Calculated properties

[r²SCAN+D3(BJ)] Mo3ReS8 (Pmm2), +0.8% biaxial strain in the (010) plane: lattice constant a = 3.188 Å, lattice constant b = 12.23 Å, lattice constant c = 5.545 Å, density = 5.609 g/cm³, mean distance to the nearest neighbour = 2.394 Å, shortest distance from Re to its first shell of neighbours = 2.363 Å
[DFT (PBEsol)] ordered Ta0.125Nb0.875C (P2/m, no. 10), (001) in-plane biaxial strain of +2%: lattice constant a = 5.559 Å, lattice constant b = 3.205 Å, lattice constant c = 10.29 Å, density = 8.533 g/cm³, mean distance to the nearest neighbour = 2.239 Å, shortest distance from Nb to its first shell of neighbours = 2.240 Å
[DFT (PBEsol)] PbHfO2S (P4/mmm, no. 123), at 7.5 GPa: lattice constant a = 4.041 Å, lattice constant c = 4.978 Å, density = 9.187 g/cm³, mean distance to the nearest neighbour = 2.282 Å, shortest distance from O to its first shell of neighbours = 2.021 Å, longest distance from O to its first shell of neighbours = 2.021 Å
[DFT (PBEsol)] anatase titanium(IV) oxide, (001) in-plane biaxial strain of +2%: lattice constant a = 3.855 Å, lattice constant c = 9.297 Å, density = 3.840 g/cm³, mean distance to the nearest neighbour = 1.961 Å, shortest distance from Ti to its first shell of neighbours = 1.961 Å, longest distance from Ti to its first shell of neighbours = 1.965 Å; vs observed: unstrained TiO2 (anatase, I41/amd): a = 3.786 Å (298 K), density 3.79 g/cm³ (single crystal)